Computed values

r²SCAN+U gives Fe3O4 (Pmma, #51) a density of 4.99 g/cm3. Measurements on Fe3O4 (inverse spinel, Fd-3m) find a density of 5.197 g/cm³. r2SCAN meta-GGA predicts that V2P (Pnnm, #58) (spin polarisation off) has a density of 5.77 g/cm3, an atomisation energy per atom of 5.09 eV per atom and a N(E_F) of 0.622 per eV per atom. r2SCAN meta-GGA predicts that Ti8Co2CuC8 (P4/nmm, #129) has a density of 5.56 g/cm3, an E_compound − E_competing phases of 34 meV per atom, an atomisation energy per atom of 6.67 eV per atom and a N(E_F) of 0.17 per eV per atom. r2SCAN meta-GGA predicts that Ni5Rh6Be5 (P4/mmm) has a density of 9.18 g/cm3, an E_compound − E_competing phases of 43 meV per atom, an atomisation energy per atom of 5.03 eV per atom and a N(E_F) of 0.77 per eV per atom. r²SCAN+rVV10 predicts that SbF3 (P4/nmm, #129) (spin polarisation off) has a density of 4.72 g/cm3 and an atomisation energy per atom of 3.78 eV per atom. As measured, SbF3 (Ama2) has a cohesive energy of 3.66 eV per atom (heats of formation). As measured, SbF3 (orthorhombic, Ama2) has a density of 4.38 g/cm³ (298 K). r²SCAN+U gives FrFe2Cl7 (P2/c, #13) a density of 3.53 g/cm3 and an E_compound − E_competing phases of 34 meV per atom. r2SCAN meta-GGA gives MgWAg2 (Pmma, #51) (spin polarisation off) a density of 10.27 g/cm3, an atomisation energy per atom of 3.92 eV per atom and a N(E_F) of 0.328 per eV per atom. r²SCAN+U predicts that Sr5Mn2O9 (C2/m, #12) has a density of 5.33 g/cm3. r2SCAN meta-GGA gives Zr4N5 (C2/m, #12) a density of 6.07 g/cm3, an atomisation energy per atom of 7.03 eV per atom and a N(E_F) of 0.221 per eV per atom. r²SCAN+rVV10 gives Bi2GeSe5 (P2_1/m, #11) a density of 6.57 g/cm3, an E_compound − E_competing phases of 40 meV per atom, an atomisation energy per atom of 3.18 eV per atom and a N(E_F) of 0.02 per eV per atom. r2SCAN meta-GGA predicts that Ti5Mn4 (P-31m, #162) has a density of 5.64 g/cm3, an E_compound − E_competing phases of 10 meV per atom, an atomisation energy per atom of 4.14 eV per atom and a N(E_F) of 1.12 per eV per atom. r²SCAN+U+rVV10 predicts that K2MoBr6 (P4/mnc, #128) has a density of 3.96 g/cm3 and an E_compound − E_competing phases of -4 meV per atom. r2SCAN meta-GGA gives Sr4HfTiO8 (Cmmm) a density of 5.81 g/cm3, an E_compound − E_competing phases of 16 meV per atom and an atomisation energy per atom of 6.31 eV per atom. r2SCAN meta-GGA predicts that InHf3N5 (P6_3/mmc, #194) has a density of 9.49 g/cm3, an E_compound − E_competing phases of 145 meV per atom and an atomisation energy per atom of 6.38 eV per atom. r2SCAN meta-GGA predicts that NaHF2 (R-3m, #166) has a density of 2.21 g/cm3, an E_compound − E_competing phases of -31 meV per atom and an atomisation energy per atom of 3.68 eV per atom. Experiment gives it a density of 2.14 g/cm³. r2SCAN meta-GGA gives Zr5N6 (Cmcm, #63) a density of 6.65 g/cm3, an E_compound − E_competing phases of 18 meV per atom, an atomisation energy per atom of 7.04 eV per atom and a N(E_F) of 0.24 per eV per atom. r2SCAN meta-GGA gives Re4Tc5Ge (Amm2, #38) a density of 15.11 g/cm3, an E_compound − E_competing phases of 10 meV per atom, an atomisation energy per atom of 6.57 eV per atom and a N(E_F) of 0.62 per eV per atom. r²SCAN+rVV10 predicts that Cu3AgPO2 (P1, #1) has a density of 6.74 g/cm3, an E_compound − E_competing phases of 112 meV per atom, an atomisation energy per atom of 4.31 eV per atom and a N(E_F) of 0.18 per eV per atom. r2SCAN meta-GGA predicts that Sr3As2 (Pnma, #62) has a density of 4.23 g/cm3 and an atomisation energy per atom of 3.55 eV per atom. r²SCAN+rVV10 gives K2Mg3SiAs4 (C222, #21) a density of 3.12 g/cm3, an E_compound − E_competing phases of 10 meV per atom and an atomisation energy per atom of 3.11 eV per atom. r2SCAN meta-GGA gives Ta7B2 (Pmc2_1, #26) (spin polarisation off) a density of 15.78 g/cm3, an atomisation energy per atom of 7.93 eV per atom and a N(E_F) of 0.704 per eV per atom. r²SCAN+rVV10 gives MgV2Se4 (I-4m2, #119) a density of 4.80 g/cm3, an E_compound − E_competing phases of 83 meV per atom and an atomisation energy per atom of 4.27 eV per atom. r2SCAN meta-GGA gives Mo3Co4Si5 (Pmm2) a density of 7.70 g/cm3, an E_compound − E_competing phases of 199 meV per atom, an atomisation energy per atom of 5.17 eV per atom and a N(E_F) of 0.45 per eV per atom. r2SCAN meta-GGA predicts that ZnCo4S5 (I-4m2, #119) has a density of 4.21 g/cm3, an E_compound − E_competing phases of 9 meV per atom and an atomisation energy per atom of 4.11 eV per atom.